We ran DFT-r2SCAN on K2La4O4Te3 [I4/mmm] and found that its bulk modulus is 46 GPa.

We ran DFT-r2SCAN on Ti3Si [P42/n] and found that its bulk modulus is 133 GPa.

We ran r²SCAN+rVV10 on Zn₄Be₁₂Se₁₅ [I-43m] and found that its bulk modulus is 74 GPa.

When Cs₂BaSiO₄ [C2/m] is calculated with DFT (LDA), the bulk modulus is 51 GPa.

We ran DFT-r2SCAN on Mg₄HfO₆ [C2] and found that its bulk modulus is 140 GPa.

When RbCuTe [P6₃/mmc] is calculated with DFT-r2SCAN, the bulk modulus is 32 GPa.

We ran r²SCAN+rVV10 on Cs₂LiAlAs₂ [Ibam] and found that its bulk modulus is 24 GPa.

We ran DFT-r2SCAN on Na₂LiNbO₄ [P2/c] and found that its bulk modulus is 88 GPa.

When CsPt₄InSn₄ [P-6m2] is calculated with r²SCAN+rVV10, the bulk modulus is 69 GPa.

We ran DFT-PBEsol on Ti₁₈Al₅Sn₇N₉ [Cm] and found that its bulk modulus is 144 GPa.

When ThH₂S [Pmmn] is calculated with DFT-r2SCAN, the bulk modulus is 77 GPa.

When TeSe₃O [P1] is calculated with r²SCAN+rVV10, the bulk modulus is 15 GPa.

When Pt₅InSi [P4/mmm] is calculated with DFT-r2SCAN, the bulk modulus is 221 GPa.

When GaAl₂Se₃ [P-3] is calculated with r²SCAN+D4, the bulk modulus is 28 GPa.

When Mg₂NiO₄ [Cmmm] is calculated with r²SCAN+U, the bulk modulus is 140 GPa.

We ran DFT-r2SCAN on Pd₅Hg [Cm] and found that its bulk modulus is 164 GPa.

We ran DFT-r2SCAN on Nd₄SmTbTa₂N₈ [C2/m] and found that its bulk modulus is 172 GPa.

When Hf₆TeO₁₄ [P-1] is calculated with DFT-r2SCAN, the bulk modulus is 157 GPa.

We ran DFT-r2SCAN on IrPd2Al2Bi [P4/nmm] and found that its bulk modulus is 101 GPa.

We ran r²SCAN+rVV10 on KLiY2Ge2S6 [R-3] and found that its bulk modulus is 32 GPa.

We ran DFT-r2SCAN on Co₁₆BeAl₁₅ [Cmmm] and found that its bulk modulus is 172 GPa.

We ran DFT-r2SCAN on LaNiSn₂ [Cmcm] and found that its bulk modulus is 83 GPa.

We ran DFT-r2SCAN on YScSi [I4/mmm] and found that its bulk modulus is 77 GPa.

We ran DFT-r2SCAN on LiIrO₄ [Cmmm] and found that its bulk modulus is 86 GPa.

When ordered Hf₀.₅Zr₀.₅N [P6₃/mmc] is calculated with DFT-r2SCAN, the bulk modulus is 269 GPa.

When AgCu₂TaTe₄ [P-42m] is calculated with DFT-r2SCAN, the bulk modulus is 29 GPa.

We ran DFT-r2SCAN on B₇C₂N₇ [Cm] and found that its bulk modulus is 132 GPa.

We ran DFT-r2SCAN on LiSrZnAlO4 [I-4] and found that its bulk modulus is 99 GPa.

When NaSrBi₆ [Fm-3m] is calculated with r²SCAN+rVV10, the bulk modulus is 47 GPa.

When BaHgSe₂ [Pca2₁] is calculated with r²SCAN+rVV10, the bulk modulus is 24 GPa.

When monoclinic Cu2SiS3 [Cc] is calculated with DFT-r2SCAN, the bulk modulus is 89 GPa.

When Sc₂HfGe₇Te₁₂ [C2/m] is calculated with r²SCAN+rVV10, the bulk modulus is 39 GPa.